DFT results

Q: What does HSE06 hybrid DFT give for the tungsten-aluminum pair (WHf–AlZr) in HfZrO4 (HZO) (Pc) (polar orthorhombic phase, Hf and Zr in alternate (001) planes, charge -2, spin 3/2, about C1 symmetry, nucleus: O with 1 Hf at 2.10 Å, 1 W at 2.10 Å and 1 Zr at 2.11 Å, 2.1 Å from the atom with the most spin)?
A: The isotropic ¹⁷O hyperfine constant A_iso is 1.95 MHz, the anisotropic part b of the ¹⁷O hyperfine interaction (A∥ = a_iso + 2b) is 1.40 MHz, the net unpaired spin inside the atomic Voronoi polyhedron is 0.088 electrons, the atomic s spin population ρs (PAW sphere) is -0.001 electrons and the p-projected spin magnetization within the atom's PAW sphere is 0.014 electrons.

Task: estimate the r2SCAN on HSE06 geometries result for the silicon-fluorine pair (SiHf–FO) in monoclinic hafnium oxide (P2_1/c) (charge 0, spin 1/2, on the O site with 3 Hf at a mean 2.08 Å, about C1 symmetry, nucleus: O with 3 Hf at 2.08 to 2.18 Å, 2.44 Å from the atom with the most spin) (remark: in a test radical the isotropic part was over 25% off the all-electron value).
Answer: isotropic ¹⁷O hyperfine constant A_iso -67.4 MHz and anisotropic part b of the ¹⁷O hyperfine interaction (A∥ = a_iso + 2b) -6.64 MHz

Task: estimate the DD-PBE0 on HSE06 geometries result for the vacancy-germanium pair (VO–GeY) in cubic yttrium oxide (charge 0, spin 1/2, on the Y site with 6 O at a mean 2.28 Å, about C1 symmetry, nucleus: O with 1 Ge at 1.92 Å and 3 Y at 2.31 to 2.44 Å, 1.92 Å from the atom with the most spin) (remark: this charge is never the stable one).
Answer: isotropic ¹⁷O hyperfine constant A_iso -15.2 MHz, anisotropic part b of the ¹⁷O hyperfine interaction (A∥ = a_iso + 2b) -7.78 MHz, ¹⁷O CQ -3.17 MHz and net unpaired spin inside the atomic Voronoi polyhedron 0.043 electrons

Q: What does PBEsol on HSE06 geometries give for the vacancy-titanium pair (VO–TiZr) in monoclinic zirconia (charge -1, spin 1/2, on the O site with 3 Zr at a mean 2.09 Å, about C1 symmetry, nucleus: O with 3 Zr at 2.12 to 2.26 Å and 1 Ti at 2.18 Å, 2.18 Å from the atom with the most spin)?
A: The isotropic ¹⁷O hyperfine constant A_iso is 2.61 MHz, the anisotropic part b of the ¹⁷O hyperfine interaction (A∥ = a_iso + 2b) is 1.50 MHz and the net unpaired spin inside the atomic Voronoi polyhedron is 0.019 electrons.

Q: What does PBEsol on HSE06 geometries give for the titanium-sodium pair (TiMg–NaMg) in MgO (magnesium oxide) (Fm-3m) (charge -1, spin 1, about C2v symmetry, nucleus: O with 4 Mg at 2.01 to 2.10 Å, 1 Ti at 2.13 Å and 1 Na at 2.23 Å, 2.13 Å from the atom with the most spin, mean of 2 alike)?
A: The isotropic ¹⁷O hyperfine constant A_iso is 1.75 MHz, the anisotropic part b of the ¹⁷O hyperfine interaction (A∥ = a_iso + 2b) is -2.28 MHz, the ¹⁷O CQ is 0.71 MHz and the net unpaired spin inside the atomic Voronoi polyhedron is 0.035 electrons.

Q: What does PBEsol on HSE06 geometries give for the rhodium interstitial (Rh_i) in α-alumina (R-3c) (charge 0, spin 1/2, about C1 symmetry, nucleus: O with 4 Al at 1.91 to 2.06 Å and 1 Rh at 2.26 Å, 2.26 Å from the atom with the most spin)?
A: The isotropic ¹⁷O hyperfine constant A_iso is -59.9 MHz, the anisotropic part b of the ¹⁷O hyperfine interaction (A∥ = a_iso + 2b) is -10.2 MHz, the ¹⁷O CQ is 2.09 MHz and the net unpaired spin inside the atomic Voronoi polyhedron is 0.067 electrons.

Q: What does r2SCAN on HSE06 geometries give for the hydrogen-arsenic pair (H_i–As_Ge) in rutile germanium dioxide (P4_2/mnm) (charge +1, spin 1/2, about C1 symmetry, nucleus: O with 2 Ge at 1.87 to 1.92 Å and 1 As at 1.95 Å, 1.95 Å from the atom with the most spin) (remark: this charge is never the stable one; in a test radical the isotropic part was over 25% off the all-electron value)?
A: The isotropic ¹⁷O hyperfine constant A_iso is -114 MHz and the anisotropic part b of the ¹⁷O hyperfine interaction (A∥ = a_iso + 2b) is -19.3 MHz.

Task: estimate the HSE06 hybrid DFT result for the magnesium-magnesium pair (MgGa–MgGa) in monoclinic gallium oxide (charge +1, spin 3/2, on the Ga site with 6 O at a mean 2.00 Å and the Ga site with 6 O at a mean 2.00 Å, about C1 symmetry, nucleus: O with 3 Ga at 1.89 to 2.01 Å, 4.05 Å from the atom with the most spin).
Answer: isotropic ¹⁷O hyperfine constant A_iso -19.6 MHz, anisotropic part b of the ¹⁷O hyperfine interaction (A∥ = a_iso + 2b) -16.4 MHz, ¹⁷O CQ -0.76 MHz, asymmetry parameter of the electric-field-gradient (EFG) tensor 0.88, net unpaired spin inside the atomic Voronoi polyhedron 0.296 electrons and atomic s spin population ρs (PAW sphere) 0.009 electrons

Task: estimate the PBEsol on HSE06 geometries result for technetium at the titanium position (TcTi) in rutile (titanium dioxide) (charge 0, spin 3/2, about D2h symmetry, nucleus: O with 2 Ti at 1.95 Å and 1 Tc at 2.00 Å, 2.0 Å from the atom with the most spin, mean of 2 alike).
Answer: isotropic ¹⁷O hyperfine constant A_iso 2.07 MHz, anisotropic part b of the ¹⁷O hyperfine interaction (A∥ = a_iso + 2b) 1.41 MHz, ¹⁷O CQ -2.47 MHz and net unpaired spin inside the atomic Voronoi polyhedron 0.071 electrons

Q: What does PBEsol on HSE06 geometries give for the vacancy-titanium pair (VO–TiHf) in hafnon (hafnium silicate) (charge -1, spin 1/2, about Cs symmetry, nucleus: O with 1 Si at 1.61 Å, 1 Ti at 2.11 Å and 1 Hf at 2.20 Å, 2.11 Å from the atom with the most spin)?
A: The isotropic ¹⁷O hyperfine constant A_iso is 6.47 MHz, the anisotropic part b of the ¹⁷O hyperfine interaction (A∥ = a_iso + 2b) is -1.75 MHz, the ¹⁷O CQ is 2.88 MHz and the net unpaired spin inside the atomic Voronoi polyhedron is 0.019 electrons.

Q: What does PBEsol on HSE06 geometries give for osmium at the silicon position (OsSi) in α-quartz silica (charge -1, spin 3/2, about C2 symmetry, nucleus: O with 1 Si at 1.60 Å and 1 Os at 1.93 Å, 1.93 Å from the atom with the most spin, mean of 2 alike)?
A: The isotropic ¹⁷O hyperfine constant A_iso is 0.28 MHz, the anisotropic part b of the ¹⁷O hyperfine interaction (A∥ = a_iso + 2b) is 5.01 MHz, the ¹⁷O CQ is -3.64 MHz and the net unpaired spin inside the atomic Voronoi polyhedron is 0.204 electrons.